Task: estimate the HSE06 result for Rh2CuAl (Fm-3m) (remark: without LO-TO splitting).
Answer: highest zone-center phonon frequency 302 cm-1

Task: estimate the PET-OMat-S (machine-learned potential) result for ZrPt3Si2 (P6/mmm) (on the lattice of ZrCo3Si2) (remark: without LO-TO splitting).
Answer: highest zone-center phonon frequency 659 cm-1